Calculated properties

monoclinic GeBrF (P21/c)
functional: DD-RSH-CAM with spin-orbit coupling
calculated energy gap: 5.19 eV

monoclinic Li2PtO3 (lithium platinate) (C2/m), temperature: 300, grain: 20
functional: r2SCAN meta-GGA
phonon thermal conductivity κ_ph in the direction where it is highest, from the Boltzmann equation with r2SCAN at 300 K: 4.81 W/(m K)
average lattice thermal conductivity κ_L at 300 K without isotope scattering (Boltzmann transport equation, r2SCAN): 4.19 W/(m K)
four-phonon (4ph) share of scattering among the phonons responsible for heat transport at 300 K from the Peierls–Boltzmann equation in r2SCAN: 20 %
phonon MFP at 50% of cumulative κ_L at 300 K from the Boltzmann transport equation with r2SCAN: 18.5 nm